Calculated properties

We ran DFT (PBEsol) on a sheet of MoSSe and found that its unit-cell parameter a is 3.202 Å and its thickness between the outermost atoms is 3.225 Å.

We ran DFT (PBEsol) on an atomically thin sheet of TaSnSe₂S₂ and found that its unit-cell parameter a is 3.534 Å, its unit cell dimension b is 6.610 Å, its mean distance to the closest neighbouring atom is 2.541 Å, its thickness between the outermost atoms is 3.203 Å, its avg. distance from S to its 3 NNs is 2.535 Å and its avg. distance from Se to its 3 NNs is 2.665 Å.